Ac2NiCu in Fm-3m by r2SCAN meta-GGA => average volume per atom 26.0 Å³/atom